Calculated properties

rev-vdW-DF2 predicts that a 6-atom Ru cluster on monolayer 1T-HfS2 (unreacted with the surface) (remark: the same calculation in r2SCAN+rVV10 missed its lab check; a larger cell may hold a lower, longer shape; rests on an intact structure that is metastable against reacting with the surface; the flat form isn't level) has an energy of the heaped or upright form less the flat-lying form of 0.00 eV. RPBE gives adsorbed Sn cluster of size n = 4 on W(110) (before reaction with the surface) (remark: the same calculation in r2SCAN+rVV10 missed its lab check) an energy of the heaped or upright form less the flat-lying form of 1.43 eV. r2SCAN+rVV10 gives a supported cluster of 4 rhodium atoms on bare β-Si3N4(0001) (before reaction with the surface) (remark: this method missed its lab check; the surface is metastable, as it has a lower form) an energy of the heaped or upright form less the flat-lying form of 0.89 eV. PBEsol predicts that tungsten cluster (3 atoms) on SiO2 (α-cristobalite, (101) surface, 4.9 Si-CH3 per nm²) (before reaction with the surface) (remark: the same calculation in r2SCAN+rVV10 missed its lab check; rests on an intact structure that is metastable against reacting with the surface; the flat form isn't level) has an energy of the heaped or upright form less the flat-lying form of -0.55 eV. PBEsol gives Pt_6 cluster on the clean ZrN(100) surface (before reaction with the surface) (remark: the same calculation in r2SCAN+rVV10 missed its lab check; a larger cell may hold a lower, longer shape) an energy of the heaped or upright form less the flat-lying form of 0.16 eV. rev-vdW-DF2 gives Rh_6 on clean rutile TiO2(110) (before reaction with the surface) (remark: the same calculation in r2SCAN+rVV10 missed its lab check; depends on the slab's thickness) an energy of the heaped or upright form less the flat-lying form of -1.57 eV. PBEsol gives 4-atom Pt nucleus on a substrate-free MoS2 monolayer with one S vacancy for every 16 top S sites (before reaction with the surface) (remark: the same calculation in r2SCAN+rVV10 missed its lab check; the flat form isn't level) an energy of the heaped or upright form less the flat-lying form of -1.45 eV. rev-vdW-DF2 predicts that Cu_3/1T-PtSe2 (monolayer) (before reaction with the surface) (remark: the same calculation in r2SCAN+rVV10 missed its lab check; rests on an intact structure that is metastable against reacting with the surface) has an energy of the heaped or upright form less the flat-lying form of -0.12 eV. RPBE predicts that Mn_3 cluster on bare TaN(100) with a distorted cubic structure of the substrate (before reaction with the surface) (remark: the same calculation in r2SCAN+rVV10 missed its lab check; a much lower form may have been missed; rests on an intact structure that is metastable against reacting with the surface; a soft, vacancy-free slab, unlike the real crystal) has an energy of the heaped or upright form less the flat-lying form of 1.99 eV. PBEsol predicts that adsorbed Mn cluster of size n = 5 on Cu(111) (before reaction with the surface) (remark: the same calculation in r2SCAN+rVV10 missed its lab check) has an energy of the heaped or upright form less the flat-lying form of 0.53 eV. PBEsol gives adsorbed Au cluster of size n = 5 on Ti(0001) (before reaction with the surface) (remark: the same calculation in r2SCAN+rVV10 missed its lab check; the program warned about an electronic state; the slab's magnetism may be an artefact) an energy of the heaped or upright form less the flat-lying form of 1.57 eV. r2SCAN+rVV10 gives Ir_6 cluster on the clean NiAl(110) surface (before reaction with the surface) (remark: this method missed its lab check; a larger cell may hold a lower, longer shape; rests on an intact structure that is metastable against reacting with the surface; the program warned about an electronic state) an energy of the heaped or upright form less the flat-lying form of 0.71 eV.